Computed values

DFT-PBE gives a neutral Nb-on-Zr antisite (site 2 of 2) in Zr3NbC4 [R-3m] (32-atom cell, from the pure elements) (remark: doubtful: it includes the strain energy of another functional's geometry) a formation energy of 0.38 eV. DFT-PBEsol predicts that the (010) facet of ordered In0.25Ga0.75P [#8] (slab thickness = 5.9 Å) has a calculated smallest direct gap of 0.625 eV. In the lab, C (diamond, Fd-3m) shows a highest zone-centre phonon of 1332 cm⁻¹ (single crystal, T2g, Raman). DFT (LDA) predicts that C [R-3m] (remark: without LO-TO splitting) has a highest zone-center phonon of 1624 cm-1. PBEsol+D3 predicts that the (11-20) facet of BiSb [#160] (slab thickness = 6.7 Å) has an electron affinity of 4.46 eV. DFT (LDA) predicts that KNaZn2F6 [Fm-3m] has a mean electronic relative permittivity of 2.352, a long-wavelength refractive index (mean over directions) of 1.534 and a birefringence (extraordinary less ordinary index) of 0.000. HSE06@PBE gives WMoTe4 [C2/m] a calculated smallest direct gap of 1.430 eV. DFT-PBE predicts that CoPd2Ni3 [#38] has a calculated band gap of 0.00 eV. DFT-PBE gives the S_Se defect in cubic PdSe2 (1/16 substitution) a substitution energy of 0.20 eV. DFT (LDA) gives the (100) facet of MgSiO3 [#12] (slab thickness = 18.5 Å) an electron affinity of 3.80 eV. PET-OMat-S+D3(BJ) (machine-learned potential) predicts that a neutral Mo vacancy (next to 6 Se) in Mo2Se3Te [P-3m1] (36-atom cell, from the pure elements) has a formation energy of 4.78 eV. PBE+D3(BJ) predicts that a two-dimensional crystal of ScAsSe2Te [#160] (3-layer slab) has a cleavage energy of 0.94 J/m2. SevenNet-l3i5 (machine-learned potential) gives MgGe2O5 [#63] a volume of 11.1 Å³/atom. DFT-PBEsol gives the (110) facet of MnCoSb4 [#10] (slab thickness = 11.4 Å) a density of states within about 0.2 eV of the Fermi level of 0.576 states/eV per atom, a spin polarisation near the Fermi level of -19.75 % and a largest spin moment on one atom of 2.984 μB. DFT-r2SCAN gives the (001) facet of TiN (slab thickness = 10.5 Å) (remark: doubtful: it includes the strain energy of another functional's geometry) a surface energy of 1.44 J/m2. DFT-PBEsol gives AgW3 [#225] (remark: doubtful: the cell and its end members may not have kept one structure) an energy of mixing from W and Ag in the Im-3m structure of 662.2 meV/atom. HSE06@PBE gives the C_N defect (next to 2 Ge and 1 Si) in ordered Ge1.5Si1.5N4 [#146] (1/16 substitution) a calculated gap between filled and empty levels of 2.261 eV, a net spin moment of the cell of 1 μB and a largest spin moment on one atom of 0.234 μB. PBE+D3(BJ) predicts that the Al_Nb defect in TaNbSe2Te2 [#187] (1/4 substitution) has a lattice constant a of 3.537 Å, a lattice constant c of 13.00 Å, a mean distance from the doped site to its 6 nearest neighbours of 2.629 Å and a change in volume per atom of 0.722 %. GLLB-SC predicts that the Pb_Ca defect (next to 2 Se and 4 Te) in ordered CaTe0.75Se0.25 [#221] (1/16 substitution) has a calculated widest gap near the Fermi level of 3.289 eV and a calculated gap between filled and empty levels of 3.289 eV. DFT (LDA) gives the (111) facet of antifluorite K2S (slab thickness = 12.7 Å) (remark: doubtful: it includes the strain energy of another functional's geometry) a surface energy of 0.25 J/m2. PBEsol+D3 predicts that the neutral H_i defect in rock salt RbH (supercell of 32 atoms) has a net spin moment of the cell of 1 μB and a largest spin moment on one atom of 0.126 μB. WC predicts that the (010) facet of VW3 [#65] (slab thickness = 11.1 Å) has a density of states within about 0.2 eV of the Fermi level of 0.775 states/eV per atom. SevenNet-l3i5 (machine-learned potential) predicts that the neutral O_i defect in Al2NP [#156] (biaxial ε_∥ = -2%, (0001) plane in the ordered lattice's basis, cell size 36 atoms, μ_i at pure-element values) has a formation energy of -2.19 eV. DFT-PBEsol gives NiPdGeSi [#6] a density of 7.932 g/cm³, a mean distance to the nearest neighbour of 2.370 Å, a lattice constant a of 5.446 Å, a lattice constant b of 3.454 Å, a lattice constant c of 5.917 Å and a β of the conventional cell of 90.30 °. In experiments on CdS (P63mc), the electron affinity is 4.5 eV (n-type). DFT-PBE gives the (11-20) surface of wurtzite CdS [P63mc] (4.2 Å film) an electron affinity of 3.83 eV.